DFT results

isolated Sn adatom at a close-packed step edge of Pt(100) by transition-state theory on RPBE with r²SCAN+rVV10's prefactor (remark: the same calculation in r2SCAN+rVV10 missed its lab check on barriers) -> jump rate per path over the step edge to the lower terrace at 25 °C 0.12 s⁻¹, jump rate per path over the step edge to the lower terrace at 100 °C 58 s⁻¹, jump rate per path over the step edge to the lower terrace at 250 °C 64000 s⁻¹, jump rate per path over the step edge to the lower terrace at 400 °C 3.1e+06 s⁻¹
single Au atom adsorbed at an A-type, square-microfaceted step of Rh(111) by transition-state theory on RPBE with PBEsol's prefactor (remark: the same calculation in r2SCAN+rVV10 missed its lab check on barriers; only a scale, as the barrier is under 3 kT) -> jump rate per path over the step edge to the lower terrace at 400 °C 6.6e+10 s⁻¹